Within HSE12s+SOC, BIn$_{2}$Ir$_{2}$ (space group C2/m, No. 12) is found to have an electronic density of states near the Fermi level (within about 0.4 eV) of 0.276 states/eV per atom.

AgAuBr$_{2}$Cl$_{2}$ (space group P$\bar{1}$, No. 2) was studied in HSE06+D3(BJ), where its calculated smallest direct gap equals 1.445 eV.

Within PET-MAD-S 1.6 (machine-learned potential), Ti3Nb2Au (space group P4/mmm) (remark: without LO-TO splitting) is found to have a highest-frequency Γ mode without LO–TO splitting of 268 cm^-1.

Within DFT (LDA), Ni4AuAl3 (space group P4/mmm) is found to have an electronic density of states near the Fermi level (within about 0.2 eV) of 0.446 states/eV per atom.

CdNZr$_{2}$ (space group R3m, No. 160) was studied in DFT-PBEsol, where its elastic-constant Debye temperature T$_{D}$ equals 382.6 K.

Within DFT-r2SCAN, Zn2Sn2S3Se (space group Cm) (remark: doubtful: it relaxed to a cell whose proportions differ from the given one's by over 8%) is found to have a formation energy per atom of -0.6 eV per atom.

Within TASK, MgNiO$_{2}$ (space group Pmmm, No. 47) (uniaxially strained by -4.5% along [001], zero transverse strain) is found to have a largest atomic spin magnetic moment of 1.527 Bohr magnetons.

Within DFT-PBEsol, Cu$_{2}$I$_{4}$Zn (space group I$\bar{4}$2m, No. 121) (ε_[100] = -1%, uniaxial) is found to have a strain-induced change in total energy of 0.197 meV per atom and a uniaxial stress (tension positive) of -0.209 GPa.

Within optB86b-vdW, MgPt$_{2}$SrTi (space group I$\bar{4}$m2, No. 119) is found to have a formation energy per atom of -0.8 eV per atom.

CaRu2C2 (space group Fddd) was studied in MACE-MPA-0 (machine-learned potential), where its G$_{H}$ equals 60.17 GPa, its Hill-averaged Young's modulus equals 163.2 GPa, its polycrystalline Poisson's ratio ν (Hill average) equals 0.356, its polycrystalline longitudinal sound velocity equals 6.458 km s⁻¹, its S-wave velocity of the polycrystalline material equals 3.051 km s⁻¹ and its elastic-constant Debye temperature T$_{D}$ equals 427.4 K.

Within DFT-r2SCAN, InNiSb (space group F-43m) is found to have an electronic density of states near the Fermi level (within about 0.2 eV) of 0.338 states/eV per atom, an average Fermi velocity of 7.575 10⁵ m/s, a Drude plasma energy ħω_p averaged over directions of 5.084 eV and a direction-averaged ρλ of 14.98 10⁻¹⁶ Ω m².

Within r2SCAN+D3(BJ), AlCuS$_{4}$Zn$_{2}$ (space group I$\bar{4}$2m, No. 121) is found to have a calculated smallest direct gap of 2.292 eV.